formula	space group	functional	result
tetragonal Y₂Pd₉Sn	P4/mmm, tetragonal	DFT-r2SCAN	ħω_p (intraband, unscreened) 3.58 eV; minimum unscreened plasma energy over polarizations 3.17 eV; αs (opaque sample) 45 %; daylight transmittance of a 10 nm film 20 %; width of the hyperbolic region 0.00 eV; average imaginary part of the interband relative permittivity (800–2500 nm) 27
monoclinic Mn₆O₅F₇	C2, monoclinic	r2SCAN+U	compression modulus 132 GPa
orthorhombic BaMg₄Ag	Pmma, orthorhombic	DFT-r2SCAN	per-atom electron population of the occupied Ba(5p) states 6.0; centre of gravity of the occupied Ba 5p states with respect to the Fermi energy -14.04 eV; per-atom electron population of the occupied Ag(4d) states 9.9; centre of gravity of the occupied Ag 4d states with respect to the Fermi energy -5.41 eV
monoclinic Sc₆BiP₂Te₃	C2/m, monoclinic	DFT-r2SCAN	reflectance at a wavelength of 450 nm 33 %; reflectance at a wavelength of 550 nm 35 %; reflectance at a wavelength of 633 nm 35 %; reflectance at a wavelength of 650 nm 35 %
tetragonal Ba₂PdBi₅	I4mm, tetragonal	r2SCAN+rVV10	modulus of rigidity (G) 12.6 GPa; elastic modulus 33.9 GPa; transverse contraction ratio 0.34; density ρ 8.68 g/cm^3; B 34.5 GPa; universal elastic anisotropy index 0.97
tetragonal La₂Te	I4/mmm, tetragonal	r2SCAN+rVV10	width of the hyperbolic region 0.00 eV; average imaginary part of the interband relative permittivity (800–2500 nm) 35
cubic AgBi₂S₄	Fd3̄m, cubic	r2SCAN+rVV10	Vzz(Ag) 0.00 ×10²¹ V/m²; Vzz(Bi) -5.87 ×10²¹ V/m²; EFG asymmetry (Bi) 0.00; Bi quadrupolar coupling magnitude 59.9 MHz; max. NQR freq. (Bi) 9.99 MHz; Vzz(S) 3.81 ×10²¹ V/m²
triclinic C₁₄H₁₉NO₃S	P1̄, triclinic	r2SCAN+rVV10	energy spacing of the two uppermost valence bands 0.21 eV